{"formula": "Mo self-diffusion along the coincidence interface of Mo(110) with Ta-terminated WC-type TaN(0001)", "case": "matched at 15:14 surface cells, rotated by 0.4°, TaN strained by 1.4% and -0.7%", "xc": "r2SCAN", "remark": "this method missed its lab check; an idealized interface; metastable, as the host can rebuild around the defect", "Mo self-interstitial migration energy along [-111] [eV]": 0.85, "Mo self-interstitial migration energy along [1-12] [eV]": 0.42}
{"formula": "Mo self-diffusion along the coincidence interface of Mo(110) with bcc Ta(110)", "case": "commensurate 9:8 supercell, rotated 19.5°, with Ta strained 1.1%/1.1%", "xc": "PBEsol", "remark": "the same calculation in r2SCAN missed its lab check; an idealized interface; metastable, as the host can rebuild around the defect; the defect probably lies lower away from the interface; an atom of the conductor has entered the other material", "Mo self-interstitial migration energy along [-111] [eV]": 0.20, "Mo self-interstitial migration energy along [1-12] [eV]": 0.20}